Calculated properties

Within MACE-MPA-0 (machine-learned potential), Sn3Si2 (R-3m) (+1% biaxial strain in the (0001) plane) is found to have an energy relative to the unstrained cell of 1.634 meV/atom and a mean in-plane stress, positive in tension of 0.886 GPa.
Within GFN1-xTB (tight binding), Ti4AlN3 MAX phase (under +1.8% shear between [1-100] and [11-20]) is found to have an energy relative to the unstrained cell of 0.978 meV/atom and a shear stress of 1.741 GPa.
Within r²SCAN+D3(BJ), LiO2Br (P42/ncm) (-2.4% biaxial strain in the (001) plane) is found to have an energy relative to the unstrained cell of 2.577 meV/atom and a mean in-plane stress, positive in tension of -1.087 GPa.
Within PET-OMat-S (machine-learned potential), Ti3Co5Al2 (P4/mmm) ((001)-plane biaxial strain: -1.2%) is found to have an energy relative to the unstrained cell of 2.825 meV/atom and a mean in-plane stress, positive in tension of -2.934 GPa.
Within CHGNet 0.3.0 (machine-learned potential), Ruddlesden-Popper Sr2TiO4 (I4/mmm) ((001)-plane biaxial strain: +1%) is found to have an energy relative to the unstrained cell of 1.730 meV/atom and a mean in-plane stress, positive in tension of 1.927 GPa.
Within DFT-PBEsol, Pb3SnSeTe2S (Pmm2) (-0.8% biaxial strain in the (001) plane) is found to have an energy relative to the unstrained cell of 0.981 meV/atom and a mean in-plane stress, positive in tension of -0.674 GPa.
BaZn2As2 (P-3m1) ((0001)-plane biaxial strain: -2%) was studied in PET-OMAD-S (machine-learned potential), where its energy relative to the unstrained cell equals 6.536 meV/atom and its mean in-plane stress, positive in tension equals -2.345 GPa.
NbAs (I41md) (ε = -2.25% along [110], all other strain components zero) was studied in PET-OMat-S (machine-learned potential), where its energy relative to the unstrained cell equals 10.86 meV/atom and its uniaxial stress, positive in tension equals -8.877 GPa.